DFT results

With r2SCAN, we obtain for Zr6ZnGa (P4/mmm) an atomic volume of 20.5 Å³ per atom. With r²SCAN+rVV10, we obtain for FeOTe (Pmma) an average atomic basin volume of iron from Bader analysis of 10.1 Å3, an average atomic basin volume of oxygen from Bader analysis of 12.8 Å3 and an average atomic basin volume of tellurium from Bader analysis of 27.3 Å3. Calculations on C18H16CoN14O2 (P-1) with r²SCAN+rVV10 yield an atomic volume of 9.7 Å³ per atom. With r2SCAN, we obtain for CaRh2Ga2 (I4/mmm) a modulus of rigidity of 41.8 GPa, a Young's modulus (Y) of 110 GPa, a transverse contraction ratio of 0.32, a mass per unit volume of 7.06 g/cc, a K of 99.8 GPa and a universal elastic anisotropy (A_U) of 0.29. With r2SCAN, we obtain for Mg2MnNi2 (Immm) a volume-normalized absorption cross section of a small nanosphere in water (400–700 nm) of 18 μm²/μm³ and a volume-normalized absorption cross section of a small nanosphere in water (700–1350 nm) of 5.3 μm²/μm³. Calculations on NaPbLaCl6 (P-31c) with r²SCAN+rVV10 yield an unsigned quadrupole coupling constant (QCC) of Cl of 11.3 MHz and a highest Cl NQR frequency of 5.98 MHz. Calculations on Rb3TlCe3S8 (R-3m) with r²SCAN+rVV10 yield a minimum cerium–sulfur bond distance d_min of 2.80 Å, a minimum thallium–sulfur bond distance d_min of 2.81 Å and a minimum rubidium–sulfur bond distance d_min of 3.33 Å. Calculations on CaMg11Rh (C2/m) with r2SCAN yield a DOS at the Fermi level of 0.49 per eV per atom. With r2SCAN, we obtain for ScTi2Ni2 (P4/mbm) a bare intraband plasma frequency ħω_p of 2.44 eV, a ħω of the lowest plasmon of 14.69 eV, a plasmonic quality factor −ε_1/ε_2 at 633 nm of 0.02, an opaque-surface solar absorptance α_sol of 41 %, a daylight transmittance of a 10 nm film of 25 % and a spectral width of the indefinite-permittivity range of 0.00 eV. With r²SCAN+rVV10, we obtain for Ba4Gd2Cd3S10 (Cmc2_1) an electron density-of-states effective mass of 0.62 mₑ, an effective DOS N_c (T = 300 K) of 1.2e+19 cm⁻³, a ΔE to next CB (same spin) of 0.00 eV, a hole effective mass m_h* of 1.4 mₑ, a valence band DOS mass of 2.2 mₑ and a hole effective density of states (Nv) at 300 K of 8.5e+19 cm⁻³. Calculations on ZnInGaTe4 (I-4) with r²SCAN+rVV10 yield a C16 of 0.8 GPa. Calculations on C6H13NO2 (P1) with r²SCAN+rVV10 yield an energy separation ΔE to the next valence band of 0.02 eV.